Calculated properties

| Crystal | Symmetry | Case | Functional | Remark | Result |
|---|---|---|---|---|---|
| rhombohedral ZnInGaO4 | R3m | As substitutional on Ga, ordered model, charge +2 | hybrid DFT (HSE06) | its small supercell probably lowers the symmetry | arsenic–oxygen distance for the 3 closest oxygen neighbors 1.76 angstrom; force constant k of the As–O stretch (3 nearest O atoms) 16.5 eV/Å²; distance between As and its 4th closest O neighbour 1.82 angstrom; bond-stretching force constant k between As and its 4th closest O atom 8.9 eV/Å²; distance between As and its 5th closest O neighbour 1.84 angstrom; bond-stretching force constant k between As and its 5th closest O atom 8.2 eV/Å² |
| MgO | - | As substitutional on Mg, charge +1 | DFT (r2SCAN) | - | arsenic–oxygen distance for the 6 closest oxygen neighbors 2.14 angstrom; force constant k of the As–O stretch (6 nearest O atoms) 0.8 eV/Å² |